Simulation summary

Task: estimate the r2SCAN+rVV10 on rescaled rev-vdW-DF2 geometries result for subsurface interstitial F under the Si-terminated NiSi2(111) surface (the most weakly bound atom of an adsorbed layer of 9.8 F atoms/nm² (5 per cell), with the others left on the surface, most stable site up to 2.58 Å deep) (remark: the same calculation in rev-vdW-DF2 missed its lab check on pure metals; reference state: metastable, as a structure with another adatom moved lies lower).
Answer: relative energy vs. surface F 2.56 eV

Task: estimate the BEEF-vdW on rescaled rev-vdW-DF2 geometries result for F at a subsurface interstitial site of the Si-terminated C49-TiSi2(021) surface (axes a < c < b, the most weakly bound atom of an adsorbed layer of 4.9 F atoms/nm² (4 per cell), with the others left on the surface, most stable site up to 2.37 Å deep) (remark: the same calculation in rev-vdW-DF2 missed its lab check on pure metals; the real surface would probably be partly covered by its own adatoms; metastable, as a structure with a displaced host atom lies over 1 eV lower).
Answer: relative energy vs. surface F 4.06 eV

Task: estimate the RPBE on rescaled rev-vdW-DF2 geometries result for interstitial F in the Mo(110) subsurface (the most weakly bound atom of an adsorbed layer of 10.7 F atoms/nm² (6 per cell), with the others left on the surface, most stable site 2.15 to 4.3 Å deep) (remark: the same calculation in rev-vdW-DF2 missed its lab check on pure metals).
Answer: relative energy vs. surface F 4.55 eV

Q: What does rev-vdW-DF2 give for interstitial F in the subsurface of Al/Ru-terminated RuAl(110) (the most weakly bound atom of an adsorbed layer of 5.3 F atoms/nm² (4 per cell), with the others left on the surface, most stable site 2.15 to 4.3 Å deep) (remark: this method missed its lab check on pure metals; metastable, as a structure with a displaced host atom lies over 1 eV lower)?
A: The relative energy vs. surface F is 3.78 eV.